Calculated properties

The B–B complex (B_Si–B_Si) in 3C-silicon carbide (F4̄3m, cubic) (global-minimum configuration found for each charge state) was studied in HSE06 (remark: not checked against measurements), where its change in formation energy at a hydrostatic volume change of -1.5% (charge 0) equals -220 meV, its change in formation energy at a hydrostatic volume change of +1.5% (charge 0) equals 207 meV, its change in formation energy at +2% biaxial strain in the (001) plane in the most favourable orientation (charge 0) equals 282 meV, its change in formation energy at -1% strain under uniaxial stress along [110] in the most favourable orientation (charge 0) equals -142 meV and its change in formation energy at +1% strain under uniaxial stress along [110] in the most favourable orientation (charge 0) equals 19 meV.
Within HSE06, Zn on Si's site in zinc-blende SiGe (F-43m) (an ordered alloy, in its lowest form at each charge) (remark: not checked against measurements) is found to have a change in formation energy at a hydrostatic volume change of -1.5% (charge 0) of 32 meV, a change in formation energy at a hydrostatic volume change of +1.5% (charge 0) of -35 meV, a change in formation energy at -2% biaxial strain in the (001) plane in the most favourable orientation (charge 0) of -96 meV, a change in formation energy at -1% strain under uniaxial stress along [110] in the most favourable orientation (charge 0) of -19 meV and a change in formation energy at +1% strain under uniaxial stress along [110] in the most favourable orientation (charge 0) of -62 meV.
Within HSE06, a W interstitial defect in cubic gallium arsenide (global-minimum configuration found for each charge state) is found to have a change in formation energy at a hydrostatic volume change of -1.5% (charge +2, Fermi level at the valence band top) of 83 meV, a change in formation energy at a hydrostatic volume change of +1.5% (charge +2, Fermi level at the valence band top) of -77 meV, a change in formation energy at -2% biaxial strain in the (001) plane in the most favourable orientation (charge +2, Fermi level at the valence band top) of 261 meV, a change in formation energy at +2% biaxial strain in the (001) plane in the most favourable orientation (charge +2, Fermi level at the valence band top) of 130 meV, a change in formation energy at -1% strain under uniaxial stress along [110] in the most favourable orientation (charge +2, Fermi level at the valence band top) of 138 meV and a change in formation energy at +1% strain under uniaxial stress along [110] in the most favourable orientation (charge +2, Fermi level at the valence band top) of 30 meV.
A Re substitutional in diamond cubic silicon (global-minimum configuration found for each charge state) was studied in HSE06, where its change in formation energy at a hydrostatic volume change of -1.5% (charge 0) equals 18 meV, its change in formation energy at a hydrostatic volume change of +1.5% (charge 0) equals -17 meV, its change in formation energy at -2% biaxial strain in the (001) plane in the most favourable orientation (charge 0) equals -27 meV, its change in formation energy at +2% biaxial strain in the (001) plane in the most favourable orientation (charge 0) equals -68 meV, its change in formation energy at -1% strain under uniaxial stress along [110] in the most favourable orientation (charge 0) equals -5 meV and its change in formation energy at +1% strain under uniaxial stress along [110] in the most favourable orientation (charge 0) equals -14 meV.
Within PBEsol, a Cu substitutional on Ni in orthorhombic nickel monosilicide (Pnma, orthorhombic) (remark: not checked against measurements) is found to have a change in formation energy at a hydrostatic volume change of -1.5% of 37 meV, a change in formation energy at a hydrostatic volume change of +1.5% of -37 meV, a change in formation energy at -2% biaxial strain in the (001) plane of 93 meV, a change in formation energy at +2% biaxial strain in the (001) plane of -83 meV, a change in formation energy at -1% strain under uniaxial stress along [100] of 3 meV and a change in formation energy at +1% strain under uniaxial stress along [100] of -5 meV.
The C–vacancy complex (C_Si–v_O) in low quartz (silica) (global-minimum configuration found for each charge state) was studied in HSE06 (remark: depends on the cell's size; not checked against measurements), where its change in formation energy at a hydrostatic volume change of -1.5% (charge -2, Fermi level at the valence band top) equals -41 meV, its change in formation energy at a hydrostatic volume change of +1.5% (charge -2, Fermi level at the valence band top) equals 50 meV, its change in formation energy at -2% biaxial strain in the (001) plane (charge -2, Fermi level at the valence band top) equals -40 meV, its change in formation energy at +2% biaxial strain in the (001) plane (charge -2, Fermi level at the valence band top) equals 132 meV, its change in formation energy at -1% strain under uniaxial stress along [100] in the most favourable orientation (charge -2, Fermi level at the valence band top) equals -59 meV and its change in formation energy at +1% strain under uniaxial stress along [100] in the most favourable orientation (charge -2, Fermi level at the valence band top) equals -65 meV.
Within PBEsol, a Hf substitutional in face-centered cubic aluminum (remark: this method missed its lab check) is found to have a change in formation energy at a hydrostatic volume change of -1.5% of 46 meV, a change in formation energy at a hydrostatic volume change of +1.5% of -42 meV, a change in formation energy at -2% biaxial strain in the (111) plane of 92 meV, a change in formation energy at +2% biaxial strain in the (111) plane of -31 meV, a change in formation energy at -1% strain under uniaxial stress along [100] of 9 meV and a change in formation energy at +1% strain under uniaxial stress along [100] of -9 meV.
Within HSE06, the Ge–vacancy complex (Ge_Si–v_Si) in beta-silicon nitride (P6₃/m, hexagonal) (global-minimum configuration found for each charge state) (remark: not checked against measurements) is found to have a change in formation energy at a hydrostatic volume change of -1.5% (charge -2, Fermi level at the valence band top) of 48 meV, a change in formation energy at a hydrostatic volume change of +1.5% (charge -2, Fermi level at the valence band top) of -68 meV, a change in formation energy at -2% biaxial strain in the (001) plane (charge -2, Fermi level at the valence band top) of -156 meV, a change in formation energy at +2% biaxial strain in the (001) plane (charge -2, Fermi level at the valence band top) of -45 meV, a change in formation energy at -1% strain under uniaxial stress along [100] in the most favourable orientation (charge -2, Fermi level at the valence band top) of -101 meV and a change in formation energy at +1% strain under uniaxial stress along [100] in the most favourable orientation (charge -2, Fermi level at the valence band top) of -46 meV.